Simulation summary

InGaZnO4 in the amorphous phase, In atom (bonded to 6 O; to 5 O without the defect; 3.59 Å from the defect) at interstitial H (charge -1; as H on metal; nearest metals In at 1.8 Å, Zn at 2.0 Å, Ga at 2.9 Å, Ga at 3.0 Å and Ga at 3.2 Å) by r²SCAN (remark: not checked against measurements; a learned potential made the glass; usually not the lowest form at this charge; includes a lasting rearrangement of the glass; without the cell's charged background, about 0.2 eV higher per unit of positive charge; with the core hole its sign may differ) => initial-state In 1s core-level binding energy shift relative to the In average in the defect-free film 0.28 eV, initial-state chemical shift of the In 1s XPS binding energy from the same atom's defect-free value 0.26 eV